Simulation summary

Q: What does rVV10 give for WZ AlAs (-2% uniaxial strain along [0001])?
A: The reciprocal of the direction-averaged inverse hole effective mass is 0.239 m_0, the total energy per atom referenced to zero strain is 3.994 meV/atom and the uniaxial stress (tension positive) is -2.662 GPa.

Task: estimate the r²SCAN result for CuGaSiTe4 (space group I-4).
Answer: reciprocal of the direction-averaged inverse hole effective mass 0.284 m_0, polycrystalline shear modulus in the Voigt-Reuss-Hill approximation 22.00 GPa, E_Hill 55.01 GPa, single-crystal elastic constant C11 56.74 GPa and single-crystal elastic constant C12 19.62 GPa

Task: estimate the r²SCAN result for K2PdHg2Cl8 (space group C2/m) (remark: doubtful).
Answer: reciprocal of the direction-averaged inverse hole effective mass 4.164 m_0

Task: estimate the LDA+U result for MgVO3 (space group Cmcm) (-2% biaxial strain in the (010) plane).
Answer: reciprocal of the direction-averaged inverse hole effective mass 5.657 m_0 and largest local spin magnetic moment μ_spin 1.045 μ_B

Task: estimate the PBEsol result for Li2CdSiSe4 (space group I-42m).
Answer: reciprocal of the direction-averaged inverse hole effective mass 1.208 m_0, polycrystalline shear modulus in the Voigt-Reuss-Hill approximation 14.63 GPa, E_Hill 38.90 GPa, single-crystal elastic constant C11 56.70 GPa and single-crystal elastic constant C12 38.29 GPa

Q: What does WC give for Cu2HgTiS4 (space group I-42m) (+1.5% uniaxial strain along [100]) (remark: doubtful)?
A: The reciprocal of the direction-averaged inverse hole effective mass is 0.597 m_0.

Q: What does SCAN give for Li2GeF6 (space group P321) (remark: doubtful)?
A: The reciprocal of the direction-averaged inverse hole effective mass is 5.579 m_0.

Q: What does HSE06 give for CsRbCdFeH6 (space group P3m1) (on the lattice of CsRbMgFeH6) (remark: doubtful)?
A: The reciprocal of the direction-averaged inverse hole effective mass is 7.503 m_0.

Q: What does PBEsol give for YAgSSe (space group P2_1) (at 4 GPa)?
A: The reciprocal of the direction-averaged inverse hole effective mass is 0.435 m_0.

Q: What does r²SCAN give for Hg2Mg3S4Se (space group R3m) (+4.5% shear strain between [11-20] and [0001])?
A: The reciprocal of the direction-averaged inverse hole effective mass is 0.363 m_0, the total energy per atom referenced to zero strain is 2.382 meV/atom and the τ_shear is 0.691 GPa.

Task: estimate the r²SCAN+D3(BJ)-ATM result for C10H6Te2 (space group P-1).
Answer: reciprocal of the direction-averaged inverse hole effective mass 1.864 m_0

Task: estimate the PBEsol result for Cu3AgTiTe4 (space group I222) (-2.4% biaxial strain in the (001) plane, other dimensions held) (remark: doubtful).
Answer: reciprocal of the direction-averaged inverse hole effective mass 0.786 m_0

Task: estimate the LAK result for BiTaO4 (space group I4_1/amd).
Answer: reciprocal of the direction-averaged inverse hole effective mass 0.817 m_0

Task: estimate the PBEsol result for CsTaAs2O8 (space group C2/m) (+1% biaxial strain in the (010) plane) (remark: doubtful).
Answer: reciprocal of the direction-averaged inverse hole effective mass 3.794 m_0

Task: estimate the r²SCAN+D4 result for C14H12O8S4 (space group P-1) (at 1.5 GPa).
Answer: reciprocal of the direction-averaged inverse hole effective mass 1.802 m_0

Task: estimate the AK13 result for Ag3InP2O8 (space group C2/m).
Answer: reciprocal of the direction-averaged inverse hole effective mass 2.971 m_0

Task: estimate the PBEsol result for CsRbK4I6 (space group C2/m).
Answer: reciprocal of the direction-averaged inverse hole effective mass 1.034 m_0

Task: estimate the LDA result for Li3SbO4 (space group P-43n).
Answer: reciprocal of the direction-averaged inverse hole effective mass 1.561 m_0

Q: What does r²SCAN+D3(BJ) give for N (space group P6_3/mmc) (remark: doubtful)?
A: The reciprocal of the direction-averaged inverse hole effective mass is 3.120 m_0.

Task: estimate the rev-vdW-DF2 result for LaH2Br (space group R-3m) (remark: doubtful: two programs disagree under rev-vdW-DF2).
Answer: reciprocal of the direction-averaged inverse hole effective mass 0.605 m_0

Task: estimate the SCAN+rVV10 result for rhombohedral KNbO3 (space group R3m) (-4.5% biaxial strain in the (11-20) plane) (remark: doubtful).
Answer: reciprocal of the direction-averaged inverse hole effective mass 1.421 m_0

Task: estimate the rVV10 result for C5H7F2N5 (space group Pnma).
Answer: reciprocal of the direction-averaged inverse hole effective mass 2.795 m_0

Q: What does mTASK give for SrTa2V2O11 (space group Cm)?
A: The reciprocal of the direction-averaged inverse hole effective mass is 2.493 m_0.

Q: What does rMS-RPBEl give for NbS2H (space group R3m)?
A: The reciprocal of the direction-averaged inverse hole effective mass is 0.961 m_0.

Task: estimate the r²SCAN+rVV10 result for MoH3F3 (space group R3m).
Answer: reciprocal of the direction-averaged inverse hole effective mass 1.532 m_0

Task: estimate the LDA result for Mo3WO12 (space group Cm) (+3% biaxial strain in the (001) plane, other dimensions held) (remark: doubtful).
Answer: reciprocal of the direction-averaged inverse hole effective mass 1.852 m_0

Q: What does rVV10 give for CAuClSe (space group Cmcm) (-1% biaxial strain in the (010) plane)?
A: The reciprocal of the direction-averaged inverse hole effective mass is 1.061 m_0, the total energy per atom referenced to zero strain is 0.332 meV/atom and the mean in-plane stress (negative in compression) is -0.208 GPa.

Q: What does PBEsol+D3 give for Cd4Zn4Se7Te (space group Pmm2)?
A: The reciprocal of the direction-averaged inverse hole effective mass is 0.189 m_0.

Q: What does rev-vdW-DF2 give for W2MoSe6 (space group P-6m2) (at 0.5 GPa)?
A: The reciprocal of the direction-averaged inverse hole effective mass is 0.977 m_0.

Q: What does optB86b-vdW give for C8H32N4O16P4 (space group I-4) (at 1 GPa) (remark: doubtful)?
A: The reciprocal of the direction-averaged inverse hole effective mass is 8.234 m_0.

Q: What does r²SCAN+D3(BJ) give for La2PbI2 (space group R-3m) (+1% biaxial strain in the (001) plane)?
A: The reciprocal of the direction-averaged inverse hole effective mass is 0.659 m_0, the 50th-percentile optical transition energy is 2.111 eV, the total energy per atom referenced to zero strain is 1.403 meV/atom and the mean in-plane stress (negative in compression) is 0.555 GPa.

Task: estimate the r²SCAN result for B6P5As (space group Cm) (+1.12% shear strain between [001] and [010]).
Answer: reciprocal of the direction-averaged inverse hole effective mass 0.265 m_0, total energy per atom referenced to zero strain 0.810 meV/atom and τ_shear 1.936 GPa